Calculated properties

Zr2CN in #166; DFT (PBE); lattice constant a 3.284 Å; lattice constant c 16.11 Å; density 6.902 g/cm³; mean distance to the nearest neighbour 2.319 Å; shortest distance between two atoms 2.315 Å
Ga5AlN6(10-10) slab in #157, d_slab = 14.3 Å; DFT (r2SCAN); ionization energy 6.11 eV
MnGeCl6 in #146; DFT (PBEsol); largest spin moment on one atom 4.267 μB
MgCl2 in #51, free-standing 2D crystal, number of layers: 2; r²SCAN+D3(BJ); cleavage energy 0.21 J/m2
Pb2SSe in #129; DFT (r2SCAN); volume 28.1 Å³/atom
L12 PtNi3 in Pm-3m, (111) surface, 8.4 Å film; PW91; density of states within about 0.2 eV of the Fermi level 1.662 states/eV per atom; spin polarisation near the Fermi level -79.70 %; largest spin moment on one atom 0.793 μB
Ba2FeTaO6 in P4/mmm; SevenNet-l3i5 (machine-learned potential); bulk modulus 144 GPa
Zn4S3Se(010) slab in #8, d_slab = 9.8 Å; HSE06@PBE; calculated smallest direct gap 3.220 eV
YSc7In4N12 in #107; r²SCAN+rVV10; volume 12.0 Å³/atom
3R-MoSe2 in #160, free-standing 2D crystal, number of layers: 4; r²SCAN+rVV10 (remark: doubtful); mean electron effective mass 0.52 m_e
Li2VAlO4 in #59; PET-OMat-S (machine-learned potential); lowest optical phonon at the zone centre (negative if imaginary) 103.3 cm⁻¹
Li3Zn2SbO6(010) slab in #12, d_slab = 13.4 Å; DFT (PBEsol) (remark: doubtful: it includes the strain energy of another functional's geometry); surface energy 1.26 J/m2